Q: What does r2SCAN+D3(BJ) give for ordered Ta$_{0.5}$Nb$_{0.5}$Cl$_3$Br in C2?
A: The CBM effective mass is 2.31 mₑ.

Task: estimate the HISS+SOC result for ZrS$_2$I$_2$ in C2/m (remark: doubtful).
Answer: CBM effective mass 1.82 mₑ

Task: estimate the GLLB-SC result for ordered ZnSi$_{0.5}$Ge$_{0.5}$P$_2$ in I-4.
Answer: CBM effective mass 0.49 mₑ

Task: estimate the DFT-r2SCAN result for PbVAsO$_6$ in P312 (remark: doubtful).
Answer: CBM effective mass 1.39 mₑ